First-principles data

- CuZnS$_{4}$ in P2$_{1}$/c, (001) face, 11.9 Å thick layer: DFT-PBE E$_{surf}$ 0.2 J m-2
- CdZn$_{3}$S$_{3}$Te in P3m1, point defect Se$_{Te}$, 1 in every 4 substituted: DFT-r2SCAN ΔE$_{sub}$ -0.8 eV
- AlB$_{4}$P$_{5}$ in Cm: DFT-PBE calculated max. energy gap near E$_{F}$ 0.605 eV, calculated HOMO-LUMO energy gap ΔE$_{HL}$ 0.605 eV
- tetragonal BaO2 in I4/mmm, (001) surface, 3.4 Å film: HSE06@PBE E$_{vac}$ − E$_{VBM}$ 5.5 eV
- wurtzite MgTe in P63mc, (11-20) surface, 20.5 Å film: MACE-MPA-0+D3(BJ) (machine-learned potential) E$_{surf}$ 0.5 J m-2
- PbSi2C3 in Imm2, (100) surface, 9.8 Å film: DFT-PBE E$_{surf}$ 2.0 J m-2
- Sn4S5Se3 in Pm, Bi substituting for Se (site 3 of 3), 1 in 6: PBEsol+D3(BJ) (remark: doubtful: it includes the strain energy of another functional's geometry) ΔE$_{sub}$ 1.1 eV
- W$_{2}$MoSi$_{6}$ in Fmmm: MACE-MPA-0 (machine-learned potential) atomic volume 14 Å^3/atom